Calculated properties

Q: What does DFT-PBEsol give for YScAlInN4 [Cm]?
A: The mean separation ⟨d⟩ between scandium and its 6 closest neighbors is 2.231 angstrom and the mean separation ⟨d⟩ between aluminum and its 6 closest neighbors is 2.154 angstrom.

Q: What does r²SCAN+D3(BJ) give for LaSc3I4Br4 [Cm]?
A: The mean separation ⟨d⟩ between scandium and its 6 closest neighbors is 2.863 angstrom and the mean separation ⟨d⟩ between lanthanum and its 6 closest neighbors is 3.057 angstrom.